{"compound": "Sn2Cr3Te8 (tin chromium telluride)", "space_group": "C2/m", "method": "DFT (PBEsol)", "ρ [g cm⁻³]": 6.501, "average distance from each atom to its closest neighbor [angstrom]": 2.721, "a-axis lattice constant [angstrom]": 14.81, "b-axis lattice constant [angstrom]": 7.747, "c [angstrom]": 6.644, "conventional unit cell angle β [°]": 108.6}